First-principles data

Crystal, Case, Method, Remark, Intra-group Cl-H bond length in the unkicked structure [Å], H-Cl distance at its nearest contact with the surface (before the kick) [Å], net Bader charge on the group before the kick [e], Initial Bader charge of the Cl recoil atom [e]
reconstructed OH-terminated amorphous Al2O3 after addition of HCl at 7.2 per nm², "recoil ejection of HCl from the surface, centre-of-mass kick of HCl away from the surface along its normal, HCl not covalently bonded, Cl uppermost, 1.11 nm² cell, 0 K", r2SCAN, a learned potential made the glass, 1.30, 2.18, -0.01, -0.42